Formula  Space group  Theory  Intraband plasma frequency [eV]  Root-mean-square Fermi velocity [×10⁵ m/s]  λ × ρ0 [×10⁻¹⁶ Ω m²]  ħω_p,min [eV]  ħω_p (max) [eV]  Best-axis ρλ [×10⁻¹⁶ Ω m²]
NbCo₃B₂  No. 191  DFT-r2SCAN  4.91  4.59  9.83  3.07  7.31  4.64
Rh₆CuGa₅  No. 65  DFT-r2SCAN  4.36  6.12  18.9  4.18  4.45  18.1